Computed values

HSE06 + spin-orbit coupling predicts that holes in C4H8BNaO4 [C2/c, No. 15] has a Seebeck coefficient at 600 K and a carrier concentration of 1e+18 cm⁻³ of 732 μV K⁻¹, a Seebeck coefficient at 600 K and a carrier concentration of 1e+19 cm⁻³ of 533 μV K⁻¹, a Seebeck coefficient at 600 K and a carrier concentration of 1e+20 cm⁻³ of 335 μV K⁻¹ and a Seebeck coefficient at 600 K and a carrier concentration of 1e+21 cm⁻³ of 136 μV K⁻¹.